Calculated properties

HSE06 on r²SCAN geometries run on BAs in F-43m, interstitial Li at the As core of the 90° Shockley partial, Burgers vector 1/6⟨112⟩, line along ⟨110⟩, glide plane (111), core structure: glide set, with the double-period reconstruction, one defect per 13.5 Å of line (remark: the same calculation in r2SCAN missed its lab check in Si; includes the potential of a charged line, which depends on the cell; an electronic state is unsure) finished: E_b to the dislocation (E_b > 0 attractive), E_F − E_VBM = 0.13 eV = -0.10 eV, E_b to the dislocation (E_b > 0 attractive), E_F − E_VBM = 0.89 eV = 1.15 eV
r²SCAN run on GaN in P6₃mc, No. 186, Cu_Ga at a perfect a-type screw dislocation in the basal plane, Burgers vector 1/3⟨11-20⟩, line along ⟨11-20⟩, core structure: shuffle set, in the middle of a six-membered ring, one defect per 12.7 Å of line (remark: this method missed its lab check in Si) finished: dislocation binding energy of the defect with charge -1, positive if attractive = 1.28 eV, dislocation binding energy of the defect with charge 0, positive if attractive = 1.22 eV
dielectric-dependent r²SCAN hybrid on r²SCAN geometries run on Ge in Fd3̄m, No. 227, silver on the germanium site at the undissociated screw dislocation, Burgers vector 1/2⟨110⟩, line along ⟨110⟩, core structure: glide set, reconstructed with a double period, one defect per 16.1 Å of line (remark: the same calculation in r2SCAN missed its lab check in Si; an electronic state is unsure) finished: dislocation binding energy of the defect with charge -1, positive if attractive = 1.45 eV
r²SCAN run on InP in F4̄3m, No. 216, substitutional Si on the P site at the P core of a Lomer dislocation, Burgers vector 1/2⟨110⟩, line along ⟨110⟩, glide plane (001), core structure: 5/7 ring, one defect per 16.7 Å of line (remark: this method missed its lab check in Si; includes the potential of a charged line, which depends on the cell; the crystal between the cell's cores is strongly sheared) finished: E_b to the dislocation (E_b > 0 attractive), E_F − E_VBM = 0.37 eV = 0.86 eV, E_b to the dislocation (E_b > 0 attractive), E_F − E_VBM = 0.61 eV = 0.86 eV
r²SCAN run on SiC in P63mc, W on Si's site at the Si core of the basal 30° Shockley partial, 4H polytype, Burgers vector 1/3⟨1-100⟩, line along ⟨11-20⟩, glide plane (0001), core structure: glide set, with its core atoms paired along the line, one defect per 12.3 Å of line (remark: this method missed its lab check in Si) finished: E_b to the dislocation (E_b > 0 attractive), E_F − E_VBM = 0.44 eV = 0.61 eV, E_b to the dislocation (E_b > 0 attractive), E_F − E_VBM = 2.44 eV = 0.79 eV
r²SCAN on PBEsol geometries run on W in Im3̄m, No. 229, Ar solute substituting for W at the screw dislocation with Burgers vector 1/2⟨111⟩, Burgers vector 1/2⟨111⟩, line along ⟨111⟩, one defect per 8.2 Å of line (remark: this method missed its lab check) finished: binding energy to the dislocation (positive = attractive) = 1.81 eV
HSE06 on r²SCAN geometries run on C in Fd3̄m, No. 227, oxygen interstitial at the Lomer edge dislocation, Burgers vector 1/2⟨110⟩, line along ⟨110⟩, glide plane (001), core structure: 5/7 ring, one defect per 10.1 Å of line (remark: the same calculation in r2SCAN missed its lab check in Si; the crystal between the cell's cores is strongly sheared) finished: E_b to the dislocation (E_b > 0 attractive), E_F − E_VBM = 0.03 eV = 7.82 eV, E_b to the dislocation (E_b > 0 attractive), E_F − E_VBM = 4.49 eV = 7.82 eV
GGA-PBEsol run on Pt in Fm-3m, Mo on Pt's site at the 1/2⟨110⟩ 60° dislocation, Burgers vector 1/2⟨110⟩, line along ⟨110⟩, glide plane (111), one defect per 8.3 Å of line (remark: the same calculation in r2SCAN missed its lab check in other metals; only the best place tried, as it's hardly bound or is repelled) finished: binding energy to the dislocation (positive = attractive) = -0.02 eV
HSE06 on r²SCAN geometries run on GaSb in F4̄3m, No. 216, Sb-site O at the 30° Ga-core Shockley partial, Burgers vector 1/6⟨112⟩, line along ⟨110⟩, glide plane (111), core structure: glide set, with its core atoms paired along the line, one defect per 17.3 Å of line (remark: the same calculation in r2SCAN missed its lab check in Si; includes the potential of a charged line, which depends on the cell; an electronic state is unsure) finished: E_b to the dislocation (E_b > 0 attractive), E_F − E_VBM = 0.1 eV = 1.09 eV, E_b to the dislocation (E_b > 0 attractive), E_F − E_VBM = 0.69 eV = 0.69 eV
HSE06 on r²SCAN geometries run on AlN in P63mc, interstitial H at the threading edge (a-type) dislocation, Burgers vector 1/3⟨11-20⟩, line along [0001], glide plane (1-100), core structure: 4 ring, one defect per 10.0 Å of line (remark: the same calculation in r2SCAN missed its lab check in Si; the clean core has a lower form, which was corrected for; the core shifts or is rebuilt, so it depends on the defects' spacing) finished: dislocation binding energy of the defect with charge +1, positive if attractive = 2.22 eV, dislocation binding energy of the defect with charge -1, positive if attractive = 2.78 eV
GGA-PBEsol run on Ir in Fm3̄m, No. 225, substitutional Rh on the Ir site at the 1/2⟨110⟩ edge dislocation, Burgers vector 1/2⟨110⟩, line along ⟨112⟩, glide plane (111), one defect per 9.4 Å of line (remark: the same calculation in r2SCAN missed its lab check in other metals) finished: binding energy to the dislocation (positive = attractive) = 0.11 eV
r²SCAN on PBEsol geometries run on Mo in Im-3m, Pt on Mo's site at the ⟨100⟩ edge dislocation, Burgers vector ⟨100⟩, line along ⟨011⟩, glide plane (011), one defect per 8.9 Å of line (remark: this method missed its lab check in other metals) finished: binding energy to the dislocation (positive = attractive) = 1.48 eV
GGA-PBEsol run on Nb in Im-3m, interstitial C at the 1/2⟨111⟩ edge dislocation, Burgers vector 1/2⟨111⟩, line along ⟨112⟩, glide plane (110), one defect per 8.0 Å of line (remark: the same calculation in r2SCAN missed its lab check in other metals) finished: binding energy to the dislocation (positive = attractive) = 0.41 eV
r²SCAN run on CdTe in F4̄3m, No. 216, interstitial Ag at the perfect screw dislocation, Burgers vector 1/2⟨110⟩, line along ⟨110⟩, core structure: shuffle set, in the middle of a six-membered ring, one defect per 18.5 Å of line (remark: this method missed its lab check in Si; the core shifts or is rebuilt, so it depends on the defects' spacing) finished: E_b to the dislocation (E_b > 0 attractive), E_F − E_VBM = 0.12 eV = 0.47 eV, E_b to the dislocation (E_b > 0 attractive), E_F − E_VBM = 1.07 eV = 0.47 eV
r²SCAN run on Si in Fd3̄m, No. 227, Nb_Si at the 30° Shockley partial, Burgers vector 1/6⟨112⟩, line along ⟨110⟩, glide plane (111), core structure: glide set, with its core atoms paired along the line, one defect per 15.4 Å of line (remark: this method missed its lab check) finished: E_b to the dislocation (E_b > 0 attractive), E_F − E_VBM = 0.14 eV = 1.37 eV, E_b to the dislocation (E_b > 0 attractive), E_F − E_VBM = 0.73 eV = 0.94 eV
r²SCAN run on GaAs in F4̄3m, No. 216, Ge_Ga at the As core of the perfect 60° dislocation, Burgers vector 1/2⟨110⟩, line along ⟨110⟩, glide plane (111), core structure: glide set, with a 5/7 ring and a single period, one defect per 16.0 Å of line (remark: this method missed its lab check in Si; includes the potential of a charged line, which depends on the cell) finished: dislocation binding energy of the defect with charge +1, positive if attractive = 0.43 eV